DFT results

Within CCSD(T)//ωB97X-D3(BJ), the appearance of F⁺ from gaseous GeF(NH2)3 under electron impact (co-products: Ge(NH2)3 + 2 e⁻) (remark: not checked against measurements) is found to have a thermodynamic threshold (T = 0 K) of 23.04 eV. the gas-phase dissociative electron attachment e⁻ + MoOBr3 → MoBr3⁻ + O was studied in B2GP-PLYP-D3(BJ)//ωB97X-D3(BJ) (remark: not checked against measurements), where its thermodynamic threshold (T = 0 K) equals 3.85 eV.